GaAl6BAs8 (P3m1, trigonal) by GFN1-xTB (tight binding) (remark: doubtful: the cell and its end members may not have kept one structure) => Al3GaAs4–Al3BAs4 mixing energy (P3m1 endmembers as reference) 10.15 meV per atom